Simulation summary

According to r2SCAN, Gd-155 Moessbauer spectrometry of gadolinium cobalt boride GdCo$_4$B (P6/mmm, #191) has a ⟨δ⟩ relative to the SmPd$_3$ source of 0.20 mm/s.
At the r2SCAN level, PdAu3 (I4/mmm) shows an EFG V$_{zz}$ (Pd) of -0.53 ×10²¹ V/m², an EFG asymmetry (Pd) of 0.00, a Pd quadrupolar coupling magnitude of 8.52 MHz and a frequency of the uppermost Pd NQR line of 2.56 MHz.
According to r2SCAN+rVV10, C$_{18}$H$_{28}$N$_4$O$_2$S$_2$Si (P-1, #2) has a density of states effective mass for electrons of 10 m_e, an effective density of states in the conduction band at 300 K of 7.9e+20 per cm³, an energy separation to the next conduction band of 0.01 eV, a m$_h$ of 8.0 m_e, a hole density-of-states effective mass of 8.0 m_e and a 300 K effective density of valence-band states N$_V$ of 5.6e+20 per cm³.
According to r2SCAN+rVV10, C$_{14}$H$_{18}$N$_2$S$_6$ (P-1, #2) has a closest C–H contact distance of 1.09 Å, a closest C–N contact distance of 1.37 Å, a shortest C–C distance of 1.38 Å and a closest C–S contact distance of 1.64 Å.
At the r2SCAN level, the barium rhenium hydride BaReH$_9$ (P6$_3$/mmc, #194) shows a Ba 5p orbital occupancy per atom of 6.0, an occupied Ba 5p band centre relative to the VBM of -10.88 eV, a Re 5d orbital occupancy per atom of 6.0, an occupied Re 5d band centre relative to the VBM of -1.73 eV, a H 1s orbital occupancy per atom of 1.2 and an occupied H 1s band centre relative to the VBM of -1.75 eV.
At the r2SCAN level, the gold indium bismuth antimonide Au$_4$In$_2$BiSb (I4/mmm, #139) (remark: metallic, and in good metals electrons carry most of the heat) shows a K/G of 6.66, a P-wave velocity V$_P$ of 2.80 km s⁻¹, a transverse elastic wave velocity v$_t$ of 0.99 km s⁻¹, an average elastic wave velocity v$_m$ of 1.12 km s⁻¹, a θ$_D$ of 116 K and a glass limit of κ$_{lat}$ of 0.32 W/mK.
At the r2SCAN+rVV10 shifted to the HSE06 gap level, Ag2OsCl4F2 (C2/m) shows a calculated blueshift of the absorption onset from the bandgap of 0.27 eV, a direct absorption onset at α = 10 μm⁻¹ of 2.90 eV, a direct optical absorption coefficient α at λ = 589 nm of 0.00 per μm and an ideal PCE at 0.5 μm absorber thickness (direct transitions only) of 7.8 %.
According to r2SCAN, Zr2Ta3Ga4 (P21/c) has an EFG V$_{zz}$ (Zr) of -3.46 ×10²¹ V/m², an EFG asymmetry (Zr) of 0.76, a Zr quadrupolar coupling magnitude of 14.7 MHz and a frequency of the uppermost Zr NQR line of 4.05 MHz.